Task: estimate the DFT-r2SCAN result for TcIr₃ (space group #194).
Answer: volume per atom 14.1 Å^3/atom